First-principles data

formula & symmetry & system & theory & remark & result \\
\hline
CaMgSc$_4$O$_8$ & R3m & neutral scandium vacancy (VSc) (6-fold site), 28-atom supercell & r²SCAN & - & mean outward relaxation of the nearest neighbours around the defect 0.247 Å; largest displacement of a host atom 0.408 Å \\
Rh$_2$NiAl$_3$ & P4/mmm & neutral nickel vacancy (VNi), 24-atom supercell & r²SCAN & - & mean outward relaxation of the nearest neighbours around the defect -0.050 Å; largest displacement of a host atom 0.058 Å \\
Ag$_2$CdGeS$_4$ & I-42m & neutral silver vacancy (VAg), 32-atom supercell & r²SCAN & - & mean outward relaxation of the nearest neighbours around the defect -0.151 Å; largest displacement of a host atom 0.170 Å \\
BaMg6Zn4 & P-6m2 & neutral Zn vacancy (8-fold site), 33-atom cell & r²SCAN & - & mean outward relaxation of the nearest neighbours around the defect 0.022 Å; largest displacement of a host atom 0.126 Å \\
Cd$_2$Sn$_2$PSb$_3$ & C2 & neutral tin vacancy (VSn), 32-atom supercell & GGA-PBEsol & - & mean outward relaxation of the nearest neighbours around the defect -0.689 Å; largest displacement of a host atom 2.356 Å \\
In$_4$BSb$_5$ & Cm & neutral antimony vacancy (VSb) (next to 1 B), 30-atom supercell & r²SCAN & doubtful: the result may have an error that comes from the set-up or the analysis & mean outward relaxation of the nearest neighbours around the defect 0.577 Å \\
Ga5N4As & R3m & neutral Ga vacancy (site 5 of 5), 30-atom cell & r²SCAN & - & mean outward relaxation of the nearest neighbours around the defect 0.258 Å; largest displacement of a host atom 0.286 Å \\
Ge$_{13}$C & I-4m2 & neutral germanium vacancy (VGe) (site 2 of 7), 28-atom supercell & r²SCAN & - & mean outward relaxation of the nearest neighbours around the defect -0.178 Å; largest displacement of a host atom 0.265 Å \\
Cd$_2$SSe & R3m & neutral selenium vacancy (VSe) (site 1 of 4), 48-atom supercell & r²SCAN & - & mean outward relaxation of the nearest neighbours around the defect -0.371 Å; largest displacement of a host atom 0.735 Å \\
Si4C3Ge & Amm2 & neutral Ge vacancy, 32-atom cell & r²SCAN & - & mean outward relaxation of the nearest neighbours around the defect -0.255 Å; largest displacement of a host atom 0.442 Å \\
Cd$_5$HgTe$_6$ & R3 & neutral tellurium vacancy (VTe) (site 3 of 4), 24-atom supercell & r²SCAN & - & mean outward relaxation of the nearest neighbours around the defect -0.099 Å; largest displacement of a host atom 1.730 Å \\
PbSn2SSe2 & I4/mmm & neutral S vacancy, 30-atom cell & r²SCAN & - & mean outward relaxation of the nearest neighbours around the defect -0.059 Å; largest displacement of a host atom 0.068 Å \\
Y$_6$AsSb$_5$ & C2/m & neutral antimony vacancy (VSb) (site 1 of 3), 36-atom supercell & r²SCAN & - & mean outward relaxation of the nearest neighbours around the defect 0.037 Å; largest displacement of a host atom 0.086 Å \\
Mg$_3$Zn$_4$O$_7$ & C2 & neutral magnesium vacancy (VMg) (site 2 of 2), 28-atom supercell & r²SCAN & - & mean outward relaxation of the nearest neighbours around the defect 0.217 Å; largest displacement of a host atom 0.232 Å \\
GaBPAs & R3m & neutral boron on the arsenic site (BAs), biaxially strained by -1.2% in the (0001) plane (ordered-cell indices), supercell of 28 atoms & GGA-PBEsol & - & mean outward relaxation of the nearest neighbours around the defect -0.306 Å; largest displacement of a host atom 0.409 Å \\
ZrTa$_2$Nb$_3$ & P4/mmm & neutral zirconium vacancy (VZr), 24-atom supercell & r²SCAN & - & mean outward relaxation of the nearest neighbours around the defect -0.013 Å; largest displacement of a host atom 0.066 Å \\
La2Ir4CuSi3 & P-4m2 & neutral Ir vacancy (site 1 of 3), 30-atom cell & r²SCAN & - & mean outward relaxation of the nearest neighbours around the defect -0.057 Å; largest displacement of a host atom 0.109 Å \\
GaBSb$_2$ & R3m & neutral gallium on the boron site (GaB), 28-atom supercell & GGA-PBEsol & - & mean outward relaxation of the nearest neighbours around the defect 0.260 Å; largest displacement of a host atom 0.280 Å \\
HfTiS2Se2 & C2/m & neutral Hf-on-Ti antisite, 36-atom cell & r²SCAN+D3(BJ) & - & mean outward relaxation of the nearest neighbours around the defect 0.077 Å; largest displacement of a host atom 0.084 Å \\
Sc$_4$CuC$_2$Sb & P-6m2 & neutral scandium vacancy (VSc) (site 2 of 2), 32-atom supercell & r²SCAN & - & mean outward relaxation of the nearest neighbours around the defect 0.097 Å; largest displacement of a host atom 0.574 Å \\
Pb$_4$S$_3$Te & Amm2 & neutral lead vacancy (VPb) (site 1 of 3), 32-atom supercell & r²SCAN & - & mean outward relaxation of the nearest neighbours around the defect 0.032 Å; largest displacement of a host atom 0.159 Å \\
La3Rh2PtSn3 & P31m & neutral Sn-on-Rh antisite, 27-atom cell & r²SCAN & - & mean outward relaxation of the nearest neighbours around the defect 0.133 Å; largest displacement of a host atom 0.169 Å \\
Ga$_4$N$_2$PSb & Pmm2 & neutral gallium on the antimony site (GaSb), 32-atom supercell & r²SCAN & - & mean outward relaxation of the nearest neighbours around the defect -0.097 Å; largest displacement of a host atom 0.363 Å \\
Fe$_4$Pt$_3$Ni$_9$ & Cmmm & neutral platinum vacancy (VPt) (site 1 of 2), 32-atom supercell & r²SCAN & - & mean outward relaxation of the nearest neighbours around the defect -0.074 Å; largest displacement of a host atom 0.172 Å \\
MgCdZn$_4$S$_6$ & P3m1 & neutral sulfur vacancy (VS) (site 3 of 6), 36-atom supercell & HSE & - & mean outward relaxation of the nearest neighbours around the defect -0.191 Å; largest displacement of a host atom 0.543 Å \\
K2NiF4-type potassium tetrafluorozincate & - & neutral zinc vacancy (VZn), 35-atom supercell & r²SCAN & - & mean outward relaxation of the nearest neighbours around the defect 0.206 Å; largest displacement of a host atom 0.277 Å \\
MnCu14Zn & Amm2 & neutral Cu vacancy (site 6 of 7), 48-atom cell & r²SCAN & - & mean outward relaxation of the nearest neighbours around the defect -0.022 Å; largest displacement of a host atom 0.035 Å \\
In8Se7S & P3m1 & neutral Se vacancy (site 2 of 7), 48-atom cell & r²SCAN+D3(BJ) & - & mean outward relaxation of the nearest neighbours around the defect -0.384 Å; largest displacement of a host atom 0.385 Å \\
Ca$_4$RhAu$_3$ & R-3m & neutral rhodium on the gold site (RhAu) (14-fold site), 32-atom supercell & r²SCAN & - & mean outward relaxation of the nearest neighbours around the defect -0.050 Å; largest displacement of a host atom 0.100 Å \\
Hf$_2$Mn$_3$Ga & R-3m & neutral hafnium on the manganese site (HfMn), 24-atom supercell & GGA-PBEsol & - & mean outward relaxation of the nearest neighbours around the defect 0.102 Å; largest displacement of a host atom 0.123 Å \\
PbSnSTe & P-1 & neutral Te vacancy (next to 2 Pb and 4 Sn), 32-atom cell & r²SCAN & - & mean outward relaxation of the nearest neighbours around the defect -0.201 Å; largest displacement of a host atom 0.770 Å \\
LaAuCu$_4$ & F-43m & neutral gold on the copper site (AuCu), 24-atom supercell & r²SCAN & - & mean outward relaxation of the nearest neighbours around the defect 0.067 Å; largest displacement of a host atom 0.100 Å \\